Computed values

formula, symmetry, system, theory, DOS near EF (about ±0.2 eV) [states/eV per atom]
MnP-type NiSi, Pnma, +5.4% shear strain between [001] and [100], HSE, 0.184